Computed values

crystal, symmetry, theory, remark, energy of mixing from NaAsS2 and NaPS2 in the Cc structure [meV/atom]
Na₂AsPS₄, P1, B1WC, doubtful: it includes the strain energy of another functional's geometry, -0.525